[SevenNet-0 (machine-learned potential)] YMn2Ga2 (P4/nmm): G_Hill = 11.50 GPa, VRH-averaged elastic modulus E = 31.95 GPa, elastic tensor component C11 = 55.92 GPa, elastic tensor component C12 = 45.64 GPa, elastic tensor component C13 = 43.88 GPa, elastic tensor component C33 = 52.72 GPa
[DFT-r2SCAN] Ag3Cd2O6Sb (C2/m, monoclinic), in the unit cell of Ag3Cd2BiO6: G_Hill = 29.06 GPa, VRH-averaged elastic modulus E = 78.75 GPa, Poisson's ratio (Hill) = 0.355, polycrystalline longitudinal sound velocity = 4.373 km/s, S-wave velocity of the polycrystalline material = 2.074 km/s
[MACE-MPA-0 (machine-learned potential)] Ni3In2 (P-3m1): G_Hill = 23.58 GPa, VRH-averaged elastic modulus E = 65.72 GPa, elastic tensor component C11 = 136.8 GPa, elastic tensor component C12 = 100.0 GPa, elastic tensor component C13 = 73.04 GPa, elastic tensor component C33 = 159.2 GPa
[PET-OMat-S (machine-learned potential)] C2Sc4SeSn (P-6m2, hexagonal): G_Hill = 69.29 GPa, VRH-averaged elastic modulus E = 168.1 GPa, elastic tensor component C11 = 203.8 GPa, elastic tensor component C12 = 50.44 GPa, elastic tensor component C13 = 40.84 GPa, elastic tensor component C33 = 206.6 GPa
[SevenNet-l3i5 (machine-learned potential)] AuLa2Li5Y4 (I4/mmm, tetragonal): G_Hill = 11.39 GPa, VRH-averaged elastic modulus E = 30.72 GPa, elastic tensor component C11 = 54.31 GPa, elastic tensor component C12 = 26.51 GPa, elastic tensor component C13 = 27.85 GPa, elastic tensor component C33 = 37.18 GPa
[MACE-MPA-0 (machine-learned potential)] BaHg2Mg5 (Immm, orthorhombic): G_Hill = 17.04 GPa, VRH-averaged elastic modulus E = 43.64 GPa, Poisson's ratio (Hill) = 0.280, polycrystalline longitudinal sound velocity = 3.309 km/s, S-wave velocity of the polycrystalline material = 1.828 km/s, ΘD (elastic) = 202.5 K
[r²SCAN+D3(BJ)] C6H9TlF3NO (P2_1/c, monoclinic): G_Hill = 6.09 GPa, VRH-averaged elastic modulus E = 15.83 GPa, Poisson's ratio (Hill) = 0.300
[rigid-ion Morse (force field)] ordered Ba0.5Sr0.5Cr2O4 (P-31m, trigonal) (remark: doubtful: it relaxed to a cell whose proportions differ from the given one's by over 8%): G_Hill = 25.45 GPa, VRH-averaged elastic modulus E = 69.75 GPa, elastic tensor component C11 = 142.2 GPa, elastic tensor component C12 = 108.4 GPa, elastic tensor component C13 = 62.92 GPa, elastic tensor component C33 = 97.22 GPa
[EAM (force field)] Al9MoNiTa (R3, rhombohedral) (remark: doubtful: it relaxed to a cell whose proportions differ from the given one's by over 8%): G_Hill = 25.66 GPa, VRH-averaged elastic modulus E = 68.45 GPa, elastic tensor component C11 = 122.9 GPa, elastic tensor component C12 = 68.08 GPa, elastic tensor component C13 = 36.16 GPa, elastic tensor component C33 = 101.8 GPa
[MACE-MPA-0 (machine-learned potential)] B3Rh2 (P6_3/mmc, hexagonal) (remark: doubtful: it relaxed to a cell whose proportions differ from the given one's by over 8%): G_Hill = 92.55 GPa, VRH-averaged elastic modulus E = 245.2 GPa, elastic tensor component C11 = 282.8 GPa, elastic tensor component C12 = 150.2 GPa, elastic tensor component C13 = 198.1 GPa, elastic tensor component C33 = 590.9 GPa
[MACE-MPA-0 (machine-learned potential)] Fe3Si2 (R-3m, rhombohedral): G_Hill = 73.94 GPa, VRH-averaged elastic modulus E = 189.2 GPa, elastic tensor component C11 = 277.3 GPa, elastic tensor component C12 = 133.9 GPa, elastic tensor component C13 = 56.40 GPa, elastic tensor component C33 = 254.2 GPa
[PET-OMat-S (machine-learned potential)] Co2Pd2Ni (I4mm): G_Hill = 74.95 GPa, VRH-averaged elastic modulus E = 197.3 GPa, elastic tensor component C11 = 305.6 GPa, elastic tensor component C12 = 91.00 GPa, elastic tensor component C13 = 146.9 GPa, elastic tensor component C33 = 230.8 GPa
[DFT-HSE06] MnZnF4 (Pnc2) (remark: not the ground state): G_Hill = 30.17 GPa, VRH-averaged elastic modulus E = 81.52 GPa, max. atomic spin moment ms = 4.444 μB, E − E(P-1) = -1.15 meV per atom, Poisson's ratio (Hill) = 0.351, polycrystalline longitudinal sound velocity = 5.461 km/s
[MACE-MPA-0 (machine-learned potential)] Fe3Cd2B2 (Cmmm): G_Hill = 62.61 GPa, VRH-averaged elastic modulus E = 159.2 GPa, Poisson's ratio (Hill) = 0.272, polycrystalline longitudinal sound velocity = 4.972 km/s, S-wave velocity of the polycrystalline material = 2.784 km/s, ΘD (elastic) = 401.2 K
[PET-OMat-S (machine-learned potential)] FeRh2Al (P4/mmm): G_Hill = 84.86 GPa, VRH-averaged elastic modulus E = 220.8 GPa, elastic tensor component C11 = 260.9 GPa, elastic tensor component C12 = 137.1 GPa, elastic tensor component C13 = 152.2 GPa, elastic tensor component C33 = 258.9 GPa
[PET-OMat-S (machine-learned potential)] Ag4Au5Mn (P2/m) (remark: not the ground state): G_Hill = 23.06 GPa, VRH-averaged elastic modulus E = 64.55 GPa, Poisson's ratio (Hill) = 0.400, polycrystalline longitudinal sound velocity = 3.155 km/s, S-wave velocity of the polycrystalline material = 1.289 km/s, ΘD (elastic) = 167.0 K
[MACE-MPA-0 (machine-learned potential)] La2AlLuO6 (Pm): G_Hill = 36.42 GPa, VRH-averaged elastic modulus E = 97.07 GPa, Poisson's ratio (Hill) = 0.333, polycrystalline longitudinal sound velocity = 5.073 km/s, S-wave velocity of the polycrystalline material = 2.541 km/s, ΘD (elastic) = 330.4 K
[PET-OMat-S (machine-learned potential)] Cd5Hg2Te7 (R3m, rhombohedral): G_Hill = 13.01 GPa, VRH-averaged elastic modulus E = 34.57 GPa, elastic tensor component C11 = 55.03 GPa, elastic tensor component C12 = 24.81 GPa, elastic tensor component C13 = 21.06 GPa, elastic tensor component C33 = 57.98 GPa
[DFT-PBEsol] MgHg2ZnSe4 (R3m): G_Hill = 15.87 GPa, VRH-averaged elastic modulus E = 43.23 GPa, elastic tensor component C11 = 77.57 GPa, elastic tensor component C12 = 41.09 GPa, elastic tensor component C13 = 36.90 GPa, elastic tensor component C33 = 85.25 GPa
[SevenNet-0+D3(BJ) (machine-learned potential)] C13H17F2N5O2Pt (P-1) (remark: doubtful: it relaxed to a cell whose proportions differ from the given one's by over 8%): G_Hill = 4.52 GPa, VRH-averaged elastic modulus E = 12.14 GPa, Poisson's ratio (Hill) = 0.343
[PET-OMat-S (machine-learned potential)] Mg4Pt3Zn (P4/mmm, tetragonal): G_Hill = 42.90 GPa, VRH-averaged elastic modulus E = 112.8 GPa, elastic tensor component C11 = 159.6 GPa, elastic tensor component C12 = 59.81 GPa, elastic tensor component C13 = 90.35 GPa, elastic tensor component C33 = 115.3 GPa
[DFT-r2SCAN] BiBr6CdK (P312, trigonal): G_Hill = 5.54 GPa, VRH-averaged elastic modulus E = 14.71 GPa, elastic tensor component C11 = 29.68 GPa, elastic tensor component C12 = 16.21 GPa, elastic tensor component C13 = 9.92 GPa
[DFT-r2SCAN] CsNa2PSe4 (I-42m, tetragonal): G_Hill = 8.70 GPa, VRH-averaged elastic modulus E = 22.92 GPa, elastic tensor component C11 = 41.93 GPa, elastic tensor component C12 = 18.00 GPa, elastic tensor component C13 = 12.09 GPa
[DFT-r2SCAN] CaHfN2 (Pmmn) (remark: doubtful: two programs disagree under PBEsol): G_Hill = 33.71 GPa, VRH-averaged elastic modulus E = 93.13 GPa, Poisson's ratio (Hill) = 0.381, polycrystalline longitudinal sound velocity = 5.182 km/s, S-wave velocity of the polycrystalline material = 2.271 km/s, ΘD (elastic) = 305.1 K